First-principles data

barium copper sulfur fluoride (BaCuSF), film with its surfaces parallel to the (100) planes, about 8 Å thick; HSE06 hybrid DFT; calculated direct band gap: 2.901 eV